YZrBi (100) (I4/mmm), slab thickness = 4.3 Å; HSE03+SOC; DOS near E_F (about ±0.2 eV) 1.264 states/eV per atom
W2ReS3Se3 (Cm); MS-B86bl; DOS near E_F (about ±0.2 eV) 0.514 states/eV per atom
Ni8P (I4/mmm); WC; DOS near E_F (about ±0.2 eV) 1.232 states/eV per atom; spin polarisation near the Fermi level -43.49 %; largest on-site spin moment 0.340 μB
Ta4Mo (I4/m); PBEsol; DOS near E_F (about ±0.2 eV) 1.048 states/eV per atom; isotropic shear modulus μ (Hill approximation) 71.94 GPa; Young's modulus (Voigt–Reuss–Hill average) 194.5 GPa; elastic stiffness coefficient c11 317.1 GPa; elastic stiffness coefficient c12 166.9 GPa; elastic stiffness coefficient c13 171.6 GPa
Ti3Ni (001) (Cmcm), slab thickness = 6.1 Å; HSE06; DOS near E_F (about ±0.2 eV) 0.986 states/eV per atom
Rh4Co (11-20) (R-3m), slab thickness = 5.3 Å; r2SCAN+rVV10; DOS near E_F (about ±0.2 eV) 1.150 states/eV per atom; spin polarisation near the Fermi level -10.71 %; largest on-site spin moment 2.258 μB
Ba3Au4Cu2 (C2/m); LDA; DOS near E_F (about ±0.2 eV) 0.388 states/eV per atom
CaC12 (P6/mmm), nanosheet, 3-layer slab; SCAN+rVV10; DOS near E_F (about ±0.2 eV) 0.182 states/eV per atom